Simulation summary

1. K2NaLiSSe (space group Pmm2): DFT-LDA mixing energy relative to K2Li2SSe and K2Na2SSe in the P4mm structure 27.75 meV atom⁻¹